DFT results

r²SCAN gives silicon-doped HfO2, monoclinic P21/c polymorph, 3.12% cation-site doping (stress-free, one quasi-random Hf31SiO64 cell) (remark: not checked against measurements) a theoretical band gap (counting any defect levels) of 4.59 eV.
PBEsol predicts that ZrO2 (polar orthorhombic Pca2₁) doped with Zn on 3.12% of the cation sublattice and charge-balanced by vacancies on 1.56% of O sites ((111) film at -2% biaxial strain, one quasi-random Zr31ZnO63 cell, single domain, axis 1 the long one and 3 along the polarization as counted from fluorite) (remark: not checked against measurements) has a piezoelectric constant d33,f of a clamped film (along its normal) of -3.99 pm/V.
HSE06 predicts that Fe on Al's site in α-Al2O3 in R-3c (charge 0, spin 5/2, about C3 symmetry, nucleus: Al with 6 O at 1.85 to 1.97 Å, 2.82 Å from the atom with the most spin, mean of 3 alike) has a quadrupole coupling eQVzz/h of ²⁷Al of 1.95 MHz, a field-gradient asymmetry η of 0.34 and a net spin on the atom (in its Voronoi cell) of -0.001 electrons.
r2SCAN+rVV10 gives a shorted capacitor of tetragonal (P4mm) BaTiO3 (001) between VO2-ended SrVO3(001) electrodes (17 cation planes thick, ending in BaO, cubic perovskite SrVO3 strained to fit the film, abrupt single-domain model, planes counted from the interface that the polarization points away from) (remark: not checked against measurements) a mean cation Bader charge in cation plane 7 of 1.56 e, a mean cation Bader charge in cation plane 8 of 2.30 e, a mean cation Bader charge in cation plane 9 of 1.56 e, a mean cation Bader charge in cation plane 10 of 2.30 e, a mean cation Bader charge in cation plane 11 of 1.56 e and a mean cation Bader charge in cation plane 12 of 2.30 e.